{"compound": "I4/mcm Hf2Ge(112) on P63/mmc Er(0001)", "method": "r2SCAN+rVV10", "work of interfacial separation [J m-2]": 3.04, "minimum distance across the interface d_min [Å]": 2.82, "V_CPD [eV]": 0.316}
{"compound": "film of NbTe2(10-1) [C2/m] on AgAlTe2(110) [I-42d]", "method": "r2SCAN+rVV10", "remark": "this method failed a lab check: work of separation", "work of interfacial separation [J m-2]": 0.176}
{"compound": "WO3(001) [P4/nmm]/Y2Ti2O7(100) [Fd-3m] interface", "method": "r2SCAN+rVV10 with HSE06 band edges", "valence band offset of WO3 with respect to Y2Ti2O7 [eV]": -1.19, "conduction band offset of WO3 with respect to Y2Ti2O7 [eV]": -4.02}
{"compound": "film of HfRu(100) [Pm-3m] on Ag2BaSnS4(001) [I222], lattice match 3", "method": "r2SCAN+rVV10", "minimum distance across the interface d_min [Å]": 2.52, "interface dipole Δ [eV]": -0.496}
{"compound": "Al(111)/PbI2 monolayer junction", "method": "r2SCAN+rVV10 with HSE06 band edges", "remark": "this method failed a lab check: a barrier's change between two contacts, against spectra", "p-type SBH [eV]": 2.66}
{"compound": "PtSe2 on InSe", "method": "r2SCAN+rVV10 with HSE06 band edges", "remark": "this method failed a lab check: barrier for holes", "valence band offset of InSe with respect to PtSe2 [eV]": -0.606}
{"compound": "In2SbP", "space_group": "I-42d, tetragonal", "method": "r2SCAN+rVV10", "shear modulus G [GPa]": 28, "Young's modulus E [GPa]": 71}
{"compound": "film of TiAl3(001) [I4/mmm] on ZnGa2Se4(100) [I-4]", "method": "r2SCAN+rVV10", "minimum distance across the interface d_min [Å]": 2.56, "interface dipole Δ [eV]": -1.22}
{"compound": "film of Ru(0001) [P6_3/mmc] on Ba2HfS4(001) [I4/mmm]", "method": "r2SCAN+rVV10", "minimum distance across the interface d_min [Å]": 2.34, "interface dipole Δ [eV]": 2.77}
{"compound": "Cr(110)/TiN(001)", "method": "r2SCAN+rVV10", "work of separation (WoS) [J m-2]": 2.43, "work of adhesion (lesser of the work of separation and twice the metal surface energy) [J m-2]": 2.43, "contact angle [deg]": 103, "interface spacing [Å]": 2.22}
{"compound": "Pnma IrSi(011) on R3m InSe(0001)", "method": "r2SCAN+rVV10", "remark": "this method failed a lab check: work of separation", "work of interfacial separation [J m-2]": 0.472}
{"compound": "LaOBr(001) [P4/nmm]/MgO(100) [Fm-3m] interface", "method": "r2SCAN+rVV10 with HSE06 band edges", "valence band offset of LaOBr with respect to MgO [eV]": -1.59, "conduction band offset of LaOBr with respect to MgO [eV]": -3.26}
{"compound": "GaAs(100) [F-43m] covered by TiAl(110) [P4/mmm]", "method": "r2SCAN+rVV10 with HSE06 band edges", "remark": "this method failed a lab check: a barrier's change between two metals on one substrate", "n-type SBH [eV]": 1.15, "p-type SBH [eV]": 0.156}
{"compound": "CuAlO2(01-12) [R-3m]/Ba2ZrO4(001) [I4/mmm] interface", "method": "r2SCAN+rVV10 with HSE06 band edges", "valence band offset of CuAlO2 with respect to Ba2ZrO4 [eV]": 1.45, "conduction band offset of CuAlO2 with respect to Ba2ZrO4 [eV]": 0.335}
{"compound": "film of FeAl3Si2(100) [Pbcn] on W(110) [Im-3m]", "method": "r2SCAN+rVV10", "work of interfacial separation [J m-2]": 3.95, "minimum distance across the interface d_min [Å]": 2.42, "V_CPD [eV]": -0.352}
{"compound": "Mg2Si(110) [Fm-3m]/CdTe(110) [F-43m] interface", "method": "r2SCAN+rVV10 with HSE06 band edges", "valence band offset of Mg2Si with respect to CdTe [eV]": 0.740, "conduction band offset of Mg2Si with respect to CdTe [eV]": -0.0136}
{"compound": "Ca2CdAs2", "space_group": "Cm, monoclinic", "method": "DFT-r2SCAN", "ρ_calc [g cm⁻³]": 4.54, "energy relative to competing phases [meV per atom]": 5, "crystal binding energy relative to isolated atoms [eV/atom]": 3.31}
{"compound": "Fd-3m TiW(110) [bcc (110)] on F-43m InSb(110)", "method": "r2SCAN+rVV10", "remark": "this method failed a lab check: work of separation", "work of interfacial separation [J m-2]": 2.48}
{"compound": "Ta5Sb4", "space_group": "I4/m", "method": "DFT-r2SCAN", "total magnetic moment per atom [Bohr magnetons per atom]": 0.0}
{"compound": "Rh(001)/TiN(110)", "method": "r2SCAN+rVV10", "work of separation (WoS) [J m-2]": 4.03, "work of adhesion (lesser of the work of separation and twice the metal surface energy) [J m-2]": 4.03, "contact angle [deg]": 71.9, "interface spacing [Å]": 1.97}
{"compound": "a-SiO2/Zr3Sr interface", "method": "r2SCAN with HSE06 band edges", "remark": "a learned potential made the glass; doubtful", "p-type SBH [eV]": 6.31}
{"compound": "AgInSe2(101) [I-42d] covered by Dy(10-10) [P6_3/mmc]", "method": "r2SCAN+rVV10 with HSE06 band edges", "remark": "this method failed a lab check: a barrier's change between two metals on one substrate; 4f levels left out", "n-type SBH [eV]": 0.0977, "p-type SBH [eV]": 0.785}
{"compound": "CuAlO2(01-12) [R-3m]/BaMgF4(010) [Cmc2_1] interface", "method": "r2SCAN+rVV10 with HSE06 band edges", "valence band offset of CuAlO2 with respect to BaMgF4 [eV]": 5.29, "conduction band offset of CuAlO2 with respect to BaMgF4 [eV]": -0.673}
{"compound": "Fe3Ir", "space_group": "P4/mmm, tetragonal", "method": "DFT-r2SCAN", "maximum magnetic moment on an individual atom [μ_B]": 3.13, "net magnetization [T]": 2.20, "absolute DOS spin polarization at EF [%]": 23, "energy advantage of parallel spin alignment over the best alternative arrangement [meV per magnetic atom]": 51.7}
{"compound": "Fm-3m Ca(111) on I4/mmm Y2BiO2(101)", "method": "r2SCAN+rVV10", "work of interfacial separation [J m-2]": 1.79, "minimum distance across the interface d_min [Å]": 2.21, "V_CPD [eV]": -0.509}
{"compound": "film of Ru2Si on InP(100)", "method": "DFT-r2SCAN", "interface energy E_int [J m-2]": 0.589}
{"compound": "P63/mmc WB2(0001) on P21/m V2O5(001)", "method": "r2SCAN+rVV10", "remark": "this method failed a lab check: work of separation", "work of interfacial separation [J m-2]": 3.25}
{"compound": "film of ThSe(100) [Fm-3m] on AgInSe2(101) [I-42d]", "method": "r2SCAN+rVV10", "remark": "this method failed a lab check: work of separation", "work of interfacial separation [J m-2]": 1.14}
{"compound": "film of Pd3Sn(110) [Pm-3m] on Po(110) [Pm-3m]", "method": "r2SCAN+rVV10", "work of interfacial separation [J m-2]": 2.21, "minimum distance across the interface d_min [Å]": 2.74, "V_CPD [eV]": -0.267}
{"compound": "film of CuI(110) [F-43m] on BaTiO3(100) [P4mm]", "method": "r2SCAN+rVV10", "work of interfacial separation [J m-2]": 0.549, "minimum distance across the interface d_min [Å]": 1.88, "interface dipole Δ [eV]": 0.791}
{"compound": "film of Al(111) [Fm-3m] on BaSnF6(11-20) [R-3]", "method": "r2SCAN+rVV10", "minimum distance across the interface d_min [Å]": 2.15, "interface dipole Δ [eV]": 0.363}
{"compound": "Fm-3m LaS(100) on Fm-3m LaH2(111)", "method": "r2SCAN+rVV10", "work of interfacial separation [J m-2]": 0.868, "minimum distance across the interface d_min [Å]": 2.46, "V_CPD [eV]": -0.532}